Computed values

Task: estimate the r2SCAN meta-GGA result for TaNbPdAu (P4mm).
Answer: states at Fermi level with spin-orbit coupling 1.00 per eV per atom

Task: estimate the r2SCAN meta-GGA result for ZnAu5Tb3 (No. 63).
Answer: states at Fermi level with spin-orbit coupling 0.56 per eV per atom